Compound	Symmetry	Case	Method	Remark	Highest optical phonon frequency at Γ [cm-1]
Ag$_{4}$Si	#65	-	PET-MAD-S 1.6 (machine-learned potential)	without LO-TO splitting	286
KIrF6	R-3m	-	GGA-PBEsol	without LO-TO splitting	650
NiP	Cmcm	-	r²SCAN	without LO-TO splitting	314
MnSiAl	#131	-	GGA-PBEsol	without LO-TO splitting	459
K2Ca2BiAs	P4mm	-	LDA	without LO-TO splitting	219
Cs2OsO2F4	C2/m	+2.4% uniaxial strain along [001]	r²SCAN	without LO-TO splitting	947
Zr$_{2}$HfSiO$_{8}$	#121	at p = 5 GPa	GGA-PBEsol	without LO-TO splitting	846
CuBC$_{4}$N$_{4}$	#215	under biaxial strain of -1.2% in the (111) plane	GGA-PBEsol	without LO-TO splitting	2272
TlScF6	R-3	+2.4% uniaxial strain along [0001]	GGA-PBEsol	without LO-TO splitting	577
Sc$_{2}$CuPd	#225	-	LDA	without LO-TO splitting	246
ReRb$_{2}$CsO$_{4}$	#82	biaxially strained by +2.4% in the (001) plane, cell otherwise fixed	r²SCAN	without LO-TO splitting	843
Ga$_{2}$InBSb$_{4}$	#6	-	GGA-PBEsol	without LO-TO splitting	484
PdAg$_{3}$	#139	-	r²SCAN	without LO-TO splitting	181
AuRbH$_{2}$	#166	-	GGA-PBEsol	without LO-TO splitting	2068
Ta$_{2}$O$_{5}$	#12	-	PET-OMAD-S (machine-learned potential)	without LO-TO splitting	982
SbOCl$_{2}$Br	#12	-	HSE06+D3(BJ)	without LO-TO splitting	801